Calculated properties

When HfZrPb2O6 (space group Pmm2) is calculated with PBE, the conduction-band effective mass is 0.31 m₀.
We ran PBE on PbHgS2 (space group R3m) and found that its conduction-band effective mass is 0.20 m₀.
We ran r²SCAN on 2H delafossite AlAgO2 (under biaxial strain of +1% in the (0001) plane) and found that its conduction-band effective mass is 0.53 m₀.
When Al2AsSb (space group P-4m2) (-2% uniaxial strain along [100]) is calculated with r²SCAN, the conduction-band effective mass is 0.19 m₀.
When ZrPI (space group P3m1) is calculated with LDA, the conduction-band effective mass is 0.62 m₀.
We ran BLYP on AlGa3In2N6 (space group Cm) (under biaxial strain of -1.5% in the (100) plane) and found that its conduction-band effective mass is 0.14 m₀.
When Cu3NbSe2S2 (space group Cmm2) is calculated with PBEsol (remark: doubtful), the conduction-band effective mass is 1.09 m₀.
We ran PBEsol on TiLa2CaO6 (space group P21/c) (+1.5% strain along the [010] axis, no transverse cell relaxation) (remark: doubtful: the differences between the cells may be largely numerical noise or rounding) and found that its conduction-band effective mass is 1.68 m₀.
We ran LDA on LuLaO3 (space group P3m1) and found that its conduction-band effective mass is 1.09 m₀.
When Pb2MgTeO6 (space group Fm-3m) (under biaxial strain of +1.5% in the (001) plane) is calculated with AM05, the conduction-band effective mass is 0.47 m₀.
We ran LAK on CrWO6 (space group Cmm2) and found that its conduction-band effective mass is 1.16 m₀.
When TaYO4 (space group Pmn21) is calculated with LDA, the conduction-band effective mass is 0.97 m₀.
We ran r²SCAN on a sheet of MnLa2Se2Te2 and found that its conduction-band effective mass is 0.62 m₀.
We ran mBJ on Cd5Mg3O8 (space group P3m1) and found that its conduction-band effective mass is 0.48 m₀.
We ran PBEsol on TiO2 (space group Fd-3m) and found that its conduction-band effective mass is 0.92 m₀. Experiment gives TiO2 (anatase, I41/amd) an electron mass of 1 m_e (approximate).
We ran vdW-DF-cx on HgPbTe2 (space group P3m1) (remark: doubtful) and found that its conduction-band effective mass is 0.10 m₀.